Simulation summary

alpha-cristobalite SiO2 (101) surface carrying 4.9 × 10¹⁴ single silanols/cm², band of the C-C stretch of CH bonded to two C and Ru (the lower in wavenumber of 2 such; one mode per cell) at the reacting site before the step O-Ru(C5H5)* + H2O → O-Ru(OH)* + CpH (earlier: RuCp2 binds at O-H and loses Cp as CpH), computational cell 1.6 nm² in area by rev-vdW-DF2 (remark: not checked against measurements) -> IIR per cell (E ⊥ surface) 5.0 km/mol